Simulation summary

Formula; Symmetry; System; Method; Remark; Result
Cs₂LiCoF₆; P3̄m1, trigonal; -; PBE0-1/3; -; largest local magnetic moment (spin contribution) 3.335 μB
HfMnCoPt; Pmmm; on the lattice of VMnCoPt; r²SCAN; -; "DOS within ~0.2 eV of EF 0.417 states/eV per atom; mean carrier speed at the Fermi energy 4.371 10⁵ m/s; degree of spin polarisation around EF -85.87 %; largest local magnetic moment (spin contribution) 3.301 μB"
C2H6Cl5SeTa; Cmc21; at 1 GPa; rev-vdW-DF2; -; theoretical direct gap Eg,dir 2.218 eV
BaPtTeSe₆; P312, trigonal; -; HSE06; -; theoretical band gap 0.50 eV
RuCuAl; Imma, orthorhombic; -; LDA; -; "DOS within ~0.2 eV of EF 1.005 states/eV per atom; largest local magnetic moment (spin contribution) 0.001 μB"
K2MoOCl5; I4mm; -3% uniaxial strain along [100]; SevenNet-l3i5+D3(BJ) (machine-learned potential); -; "strain energy 1.703 meV per atom; uniaxial stress (+ tensile, − compressive) -0.742 GPa"
HfZr₂S₅Te; P1, triclinic; biaxial ε∥ = -1%, (001) plane; optPBE-vdW; doubtful; effective mass of electrons 0.56 m0
HfTaAg; P4/nmm, tetragonal; -; PET-OMAD-S (machine-learned potential); without LO-TO splitting; highest phonon wavenumber at q = 0 (without LO–TO splitting) 164 cm^-1
MgBeZn₄S₆; Cm, monoclinic; ε_[100] = -2%, uniaxial; GW (G0W0@HSE06); -; theoretical band gap 4.46 eV
GeZrO₃; R3m, rhombohedral; -; GGA-PBEsol; "doubtful: two programs disagree under PBEsol; without LO-TO splitting"; highest phonon wavenumber at q = 0 (without LO–TO splitting) 642 cm^-1
SeS2; P-3m1; -; SCAN; doubtful: it includes the strain energy of another functional's geometry; total-energy difference E − E_R3̄m -1.22 meV per atom
PtCu6In; P-6m2; at 5 GPa; r²SCAN; -; DOS within ~0.2 eV of EF 0.323 states/eV per atom
Pb2ZnO2Cl2; C2/m; -; LDA; -; hole eff. mass (directional harmonic avg.) 0.988 m0
C₁₀H₁₀Br₂N₂Pd; C2/m, monoclinic; -; r²SCAN+SOC; doubtful: it includes the strain energy of another functional's geometry; E_f -0.15 eV/atom
MgTiN2; I41/amd; -; PET-MAD-S 1.6 (machine-learned potential); -; V/N 9.8 Å³/atom
CdPbP2; P-4m2; -; rSCAN; -; V/N 27.0 Å³/atom